DFT results

Within PBEsol ΔSCF on r2SCAN+rVV10 geometries, an O atom (in C4O4W; bonded to C) of the adsorbed product of the step W(CO)5* → W(CO)4* + CO* (earlier: W(CO)6 dissociates at its bond to CO) on uncovered (110) face of molybdenum (coverage 0.89 per nm²) (remark: its lab check passed, but had no case like this; the product may have lower forms; a charge-transfer final state, so the main line may lie higher) is found to have an O 1s core-level binding energy (CLBE, Fermi-level reference, aligned to one measured peak) of 532.26 eV.
Within HSE06 ΔSCF on r2SCAN+rVV10 geometries, a surface O atom (bonded to 2 H and Hf; donating an H bond to O; 0.1 Å above the adsorbate-free surface's top heavy atom) beside reacted ZrCl4 (split into Cl3Zr (on Hf and O) and Cl (on Hf)) on OH-terminated m-HfO₂(1̄11) (terminal OH: 2.3 nm⁻², bridging OH: 2.3 nm⁻²) (coverage 0.76 per nm²) (remark: its lab check passed, but had no case like this; other products may be lower) is found to have an O 1s binding energy (referenced to the vacuum level of the adsorbate-free surface, calibrated to one measured line) of 538.76 eV and a ΔEB(O 1s) relative to the substrate line of 3.57 eV.